Computed values

According to r²SCAN+rVV10, Ru(0001) with adsorbed AlCl3 and no other surface species or termination layer (coverage 0.99 per nm², intact) (remark: this method missed its lab check; counts from the monomer, though the vapour can be largely dimers; at best metastable, as a reacted form is lower in r2SCAN+rVV10) has an adsorption energy E_ads (negative = exothermic) of -2.65 eV. At the r²SCAN+rVV10 level, trisilylamine adsorbed on bare Si0.5Ge0.5(100), with buckled dimers (p(2×2)) (coverage 0.82 per nm², intact) (remark: this method missed its lab check; one random arrangement of the alloy; at best metastable, as a reacted form is lower in r2SCAN+rVV10) shows an adsorption energy E_ads (negative = exothermic) of -1.03 eV. According to rev-vdW-DF2//r²SCAN+rVV10, H2O on trimethylsilylated α-cristobalite SiO2(101) (2.4 OSiMe3 and 2.4 OH per nm²) (coverage 0.61 per nm², intact) (remark: not checked against measurements; one of several forms of this termination) has an adsorption energy E_ads (negative = exothermic) of -0.74 eV. According to RPA+rSE@PBEsol//r²SCAN+rVV10, the TMA precursor adsorbed on bare Cu2O(111) (coverage 0.81 per nm², intact) (remark: not checked against measurements; counts from the monomer, though the vapour can be largely dimers; at best metastable, as a reacted form is lower in r2SCAN+rVV10) has an adsorption energy E_ads (negative = exothermic) of -2.56 eV. According to RPA@PBEsol//r²SCAN+rVV10, a substrate-free MoS2 monolayer with sulfur vacancies on 1/16 of its top-face S sites and adsorbed TiCl4 (coverage 0.72 per nm², intact) (remark: not checked against measurements) has an adsorption energy E_ads (negative = exothermic) of -0.44 eV. At the rev-vdW-DF2 level, MoF6 adsorbed on bare W(110) (coverage 0.88 per nm², intact) (remark: the same calculation in r2SCAN+rVV10 missed its lab check; partly dissociated, with a bond stretched by over 18%; at best metastable, as a reacted form is lower in r2SCAN+rVV10) shows an adsorption energy E_ads (negative = exothermic) of -2.65 eV. According to r²SCAN+rVV10//rev-vdW-DF2, Mo(321) with adsorbed Al(CH3)2Br (remark: the same calculation in rev-vdW-DF2 missed its lab check; some starts fell apart, so it may be short-lived) has an E_ads (negative if bound) of -3.29 eV and an energy of formation from Al(s), HBr(g), CH4(g) and H2(g) of -3.06 eV. According to RPA@PBEsol//r²SCAN+rVV10, SiH4 on the unhydroxylated, clean rutile TiO2(110) slab (coverage 0.87 per nm², intact) (remark: not checked against measurements; depends on the slab's thickness; at best metastable, as a reacted form is lower in r2SCAN+rVV10) has an adsorption energy E_ads (negative = exothermic) of -0.36 eV. At the ωB97M-V//r²SCAN+rVV10 level, Zr(NEtMe)4 adsorbed on Si(111), with one H on each top Si atom (coverage 0.65 per nm², intact) (remark: not checked against measurements) shows an adsorption energy E_ads (negative = exothermic) of -0.79 eV. According to r²SCAN+rVV10, NF3 precursor or reactant on a fluorinated monoclinic HfO2(-111) surface with 18.3 fluorine atoms per nm² (coverage 0.76 per nm², intact) (remark: not checked against measurements; the surface is metastable, as it has a lower form) has an adsorption energy E_ads (negative = exothermic) of -0.34 eV. At the r²SCAN+rVV10 level, BMe3 adsorbed on TiN(111), with a full layer of NH in the places of the next N (coverage 1.08 per nm², intact) (remark: not checked against measurements; an idealized termination) shows an adsorption energy E_ads (negative = exothermic) of -0.44 eV. At the RPBE-D3//r²SCAN+rVV10 level, atomic O adsorbed on bare tetragonal SrTiO3(001), SrO-ended (coverage 0.83 per nm²) (remark: not checked against measurements; the real surface's reconstruction is left out) shows an adsorption energy E_ads (negative = exothermic) of -3.02 eV and an energy of adsorption from half an isolated O2 molecule of -0.12 eV.